Computed values

formula & space group & functional & lowest optical vibration at Γ [cm⁻¹] & highest vibration at Γ, with the longitudinal shift [cm⁻¹] \\
\hline
ScOBr & Pmmn, No. 59 & r2SCAN+rVV10 & 48 & 640 \\